wurtzite CdTe (P63mc), (10-10) surface, 4.0 Å film; MS2; ionization potential: 5.39 eV; vs observed: CdTe (F-43m): ionisation energy = 5.8 eV
RuCoSi2Sb2 (R3m), (11-20) surface, 6.2 Å slab; GGA-PBEsol; surface energy γ: 0.73 J m-2
AlAs, (110) film, about 8 Å thick, with Sb for the outermost As; PBE0@PBE; EA: 3.75 eV
wurtzite mercury sulfide, (11-20) surface, 10.4 Å slab; rSCAN (remark: doubtful: the cells may differ in a second way, such as a distortion that only some of them made, so their differences needn't come from the stated change); ionization potential: 5.65 eV; vs observed: HgS (phase not stated): ionisation energy = 5.9 eV (photoelectric threshold)
scandium indium nitride (Sc2InN3) (P-3m1), zinc replacing indium, biaxially strained by +3% in the (0001) plane ({111} in cubic notation), substituted fraction 1/4; HSE; calculated largest gap near EF: 2.145 eV; calculated E_LUMO − E_HOMO: 0.000 eV
PtSTe (P3m1), (11-20) surface, 3.8 Å slab; PBE+rVV10L; calculated lowest direct band-gap energy E_dir: 0.959 eV
scandium indium nitride (Sc5In2N7) (C2/m), neutral indium vacancy, cell size N_atoms = 28; TPSS; calculated largest gap near EF: 1.091 eV; calculated E_LUMO − E_HOMO: 0.000 eV
titanium aluminum oxide (TiAl3O6) (R3); GGA-PBE; largest atomic spin magnetic moment: 0.782 μB
InGaSSe (Cm), ultrathin sheet, 2-layer-thick film; r²SCAN+D3(BJ); cleavage energy Ecl: 0.26 J m-2
Ta-W compound TaW (Cmmm), (1 0 0) surface, 9.6 Å slab; r²SCAN; DOS within ~0.2 eV of EF: 1.127 states/eV per atom
ScAlN2 (P3m1), (11-20) surface, 10.0 Å film; HSE; EA: 1.74 eV
Na3LiSb2Nb2O12 (R3); PBE+rVV10L (remark: doubtful: it includes the strain energy of another functional's geometry); ΔH_mix relative to Li2SbNbO6 (R3) and Na2SbNbO6 (R3): 15.75 meV/atom
NbMoN2 (P-6m2), (11-20) surface, 8.7 Å film; GGA-PBEsol; work function: 4.20 eV
PbZnS2 (R3m); GGA-PBEsol; formation energy: -0.57 eV atom⁻¹
hafnium tantalum niobium carbide (HfTaNbC3) (I4mm); GGA-PBEsol; DOS within ~0.4 eV of EF: 0.317 states/eV per atom
tantalum hemicarbide (Pbcn), (0 0 1) surface, 5.4 Å slab; GGA-PBEsol; work function: 3.89 eV